DFT results

r²SCAN gives Rh₃Zn₂MgO₈ (space group R3̄m) a shortest Zn–O bond length of 1.96 Å, a shortest Rh–O bond length of 2.02 Å and a shortest Mg–O bond length of 2.06 Å.